Computed values

GGA-PBEsol gives the densely packed, square-faceted A step on the (111) facet of Co (space group Fm-3m, No. 225) (vicinal model: unreconstructed (557), single-height steps, terrace width = 12.0 Å) (remark: such dipoles came out smaller than the few measured ones) a step dipole per period along the edge (positive values lower the work function) of 0.227 D.